Computed values

When a V_Mg⁰ center (next to 1 Se and 3 Te) in trigonal Mg3SSeTe in P3m1, trigonal (54 atoms/cell) is calculated with SCAN (remark: doubtful), the net spin magnetization integrated over the cell is 1.991 μB. When orthorhombic MgFeF4 (magnesium iron fluoride) in Cmmm, orthorhombic is calculated with LDA, the net spin moment is 0.67 Bohr magnetons per atom. We ran GGA-PBEsol on an atomically thin sheet of rhombohedral InGaS2 (indium gallium sulfide) in R3m, rhombohedral (2L) (remark: doubtful) and found that its E_vac − E_CBM is 4.33 eV. When the (10-10) facet of NiAs-type titanium monosulphide (slab thickness = 8.3 Å) is calculated with GGA-PBEsol, the electronic DOS in a window of about ±0.2 eV centered on the Fermi energy is 1.091 states/eV per atom.